Computed values

crystal  symmetry  system  theory  result
Ni2Cu3  R-3m, no. 166  -  r2SCAN  wavenumber of the lowest-lying optical phonon at the Brillouin zone centre (negative if imaginary) 75.63 cm⁻¹
LaHf2Zn  P4/mmm, no. 123  -  AM05  wavenumber of the lowest-lying optical phonon at the Brillouin zone centre (negative if imaginary) 72.04 cm⁻¹
AgIn2PSe2  I-4m2, no. 119  -  LDA  wavenumber of the lowest-lying optical phonon at the Brillouin zone centre (negative if imaginary) 28.64 cm⁻¹
BaIn2Ga2  I4/mmm, no. 139  biaxial ε∥ = +2.4%, (110) plane  HSE06  wavenumber of the lowest-lying optical phonon at the Brillouin zone centre (negative if imaginary) 32.91 cm⁻¹
PNO2F6  C2/m, no. 12  at p = 1 GPa  HSE06+D3  wavenumber of the lowest-lying optical phonon at the Brillouin zone centre (negative if imaginary) 47.42 cm⁻¹
MnRh2Al3  P4/mmm, no. 123  biaxial ε∥ = +0.75%, (001) plane  SevenNet-0 (machine-learned potential)  wavenumber of the lowest-lying optical phonon at the Brillouin zone centre (negative if imaginary) 103.6 cm⁻¹
NbTe  P-6m2  -  LDA  wavenumber of the lowest-lying optical phonon at the Brillouin zone centre (negative if imaginary) 234.6 cm⁻¹
Pd4Cu  I4/mmm  -  MACE-MPA-0 (machine-learned potential)  wavenumber of the lowest-lying optical phonon at the Brillouin zone centre (negative if imaginary) 81.75 cm⁻¹
cubic tantalum carbide  -  +3% [111] uniaxial strain  r2SCAN  wavenumber of the lowest-lying optical phonon at the Brillouin zone centre (negative if imaginary) 512.3 cm⁻¹
B8 magnesium telluride  -  -  LDA  wavenumber of the lowest-lying optical phonon at the Brillouin zone centre (negative if imaginary) 95.80 cm⁻¹; one-third of the trace of the high-frequency dielectric tensor 9.111; orientationally averaged refractive index in the long-wavelength limit 3.018; optical birefringence (extraordinary minus ordinary) 0.036
Y2Fe2CSi2  C2/m, no. 12  at p = 6 GPa  PBEsol  wavenumber of the lowest-lying optical phonon at the Brillouin zone centre (negative if imaginary) 156.9 cm⁻¹
tetragonal zircon BiVO4  I41/amd  +1.6% uniaxial strain along [100]  PBEsol  wavenumber of the lowest-lying optical phonon at the Brillouin zone centre (negative if imaginary) 68.78 cm⁻¹